Calculated properties

[rev-vdW-DF2] Nb2W2Se5Te3 (No. 156), neutral Te-on-Nb antisite (next to 3 Se and 3 Te), relative to the pure elements, supercell of 36 atoms: formation enthalpy = 3.42 eV
[PET-OMAD-S (machine-learned potential)] LaIr3Ge2 (P6/mmm), neutral Ir vacancy, 36-atom cell, from the pure elements: formation enthalpy = 0.92 eV
[DFT-PBE] LiGaSe2 (No. 160), neutral Li vacancy defect, relative to the pure elements, supercell of 28 atoms: formation enthalpy = 2.73 eV
[SevenNet-0 (machine-learned potential)] WC-type NbN, neutral O interstitial, niobium-rich, 36 atoms/cell: formation enthalpy = 0.76 eV